First-principles data

Crystal	Symmetry	Case	Theory	Remark	Result
ordered Hf₀.₅Zr₀.₅O₂	P2₁	platinum-for-hafnium substitution, atomically ordered alloy	HSE06	a charge may not be stable	emission bandwidth at 300 K for hole capture by a center of charge -1 0.77 eV
MgZn3Se4	P-43m	Ti on Mg's site, an ordered alloy	HSE06	this method missed its lab check on levels	emission bandwidth at 300 K for hole capture by a center of charge 0 0.31 eV